RPA@r2SCAN gives half-Heusler MgPtSn an energy of formation of -0.69 eV/atom.